V_Al near the SiO2/Al0.25Ga0.75N interface on the polar faces of Al0.25Ga0.75N, Al0.25Ga0.75N side of interface 1 (metal face (0001), against SiO2), 3.1 Å deep, coordinated by 4 N / TASK (remark: one site in one model; one charge is only metastable; the defect moves or rebonds away from this site; not converged with the cell's size; an unsure charge correction; the same calculation in HSE06 missed its lab check) / E(+4/+3) − EV, with EV of Al0.25Ga0.75N -0.78 eV